Computed values

Compound & Space group & Theory & Maximum atom-resolved spin moment [μB] \\
\hline
K5Co2FeO6 & I-42d & PBE+U & 4.090 \\